Task: estimate the PBEsol+DMFT result for Sc$_4$TiCd$_5$ intermetallic (P4/mmm, no. 123) (under biaxial strain of +0.5% in the (110) plane).
Answer: calculated band gap 0.00 eV

As measured, unstrained MoGe2 (phase not stated) has a band gap of 0 eV (metallic, no gap).
Q: What does SG4 give for β-molybdenum digermanide (I4/mmm, no. 139) (under biaxial strain of +1.2% in the (100) plane)?
A: The calculated band gap is 0.00 eV.